DFT results

compound	space group	functional	ΔH_f [eV/atom]
hafnium gallium carbide Hf₃GaC₂	P6₃/mmc	PBEsol	-0.9
Ca₁₆RuSi₇O₃₂	Cm	r²SCAN0	-3.2
Mn2Fe5Al	R-3m	r²SCAN	0.0
aluminum iridium oxide AlIr₂O₆	P4₂/mnm	r²SCAN	-1.6
niobium telluride NbTe₅	P2₁/m	r²SCAN+D4	-0.3
ordered Mg₀.₅Cd₀.₅O	I4̄2d	r²SCAN	-2.0
yttrium zirconium nitride YZr₂N₂	Immm	r²SCAN	-1.6
Ba₃Ca₂Si₂N₆	C2/c	HSE06	-1.1